DFT results

With rev-vdW-DF2, we obtain for a 5-atom Ni cluster on α-cristobalite SiO2(101) at 4.9 F nm⁻² (lowest-energy structure found, unreacted with the surface) (remark: the same calculation in r2SCAN+rVV10 missed its lab check; rests on an intact structure that is metastable against reacting with the surface) a binding energy relative to separate adsorbed clusters of 3 and 2 atoms (positive if bound) of 3.41 eV.